Calculated properties

Q: What does SevenNet-0 (machine-learned potential) give for InAlS3 (R3c) (-2% biaxial strain in the (0001) plane)?
A: The total energy per atom referenced to zero strain is 8.228 meV per atom and the average in-plane stress (tensile positive) is -3.394 GPa.

Q: What does DFT (PBEsol) give for trigonal CdS4Zn3 (P3m1, trigonal) (biaxially strained by +1.5% in the (0001) plane)?
A: The a-axis lattice constant is 3.916 Å, the c-axis lattice parameter is 25.23 Å, the density is 4.330 g/cm³, the mean nearest-neighbour distance is 2.346 Å, the shortest S–neighbor distance in the first coordination shell is 2.313 Å and the longest S bond length in the first coordination shell is 2.515 Å.